At the ωB97X-D3(BJ) level, the gas-phase ligand exchange SnHCl3 + SiH4 → SnH2Cl2 + SiH3Cl shows a r_Sn–H (new bond in product 1) of 1.69 Å, a Mayer's bond order for the new tin-hydrogen bond in the first-listed product of 0.93, a q_Sn (Hirshfeld, product 1) of 0.52 e, an interatomic distance R(Si-Cl) of the newly created bond in the second product of 2.05 Å, a Si–Cl Mayer bond order in the second product (new bond) of 1.13 and a Hirshfeld charge of the silicon atom in the second product of 0.34 e.